First-principles data

Ga4TlAsP4 (I-4, tetragonal); r2SCAN+rVV10; formation energy from the elements: -0.4 eV atom⁻¹
zirconium selenide ZrSe3 (P21/m, monoclinic); HSE06+D3; net spin moment: 0.0 Bohr magnetons per atom
scandium magnesium aluminum hydride ScMgAlH8 (P2, monoclinic); DFT (r2SCAN); average volume per atom: 9 Å^3/atom
LiB2O2N (Cc, monoclinic); DFT (r2SCAN); average volume per atom: 7 Å^3/atom
potassium sodium oxide KNaO (P4/nmm, tetragonal); r2SCAN+rVV10; calculated E_gap: 3.1 eV
intermetallic PdTlPb6 (P4bm, tetragonal); DFT (r2SCAN); mass density: 10.74 g/cc; energy above the convex hull of competing phases: 53 meV atom⁻¹; cohesive energy: 2.93 eV atom⁻¹; N(E_F): 0.57 per eV per atom
samarium lead nitride Sm3PbN (Pm-3m, cubic); DFT-PBEsol; non-f band gap (PBEsol, valence from the Hubbard-I limit): 0.0 eV
RuCs2AsH6 (Imm2, orthorhombic); DFT (r2SCAN); average volume per atom: 18 Å^3/atom